Ni2AgSb in Fm-3m | HSE | calculated bandgap energy: 0.0 eV
AgHg2BSe2S2 in Pmn21 | LDA | calculated bandgap energy: 0.2 eV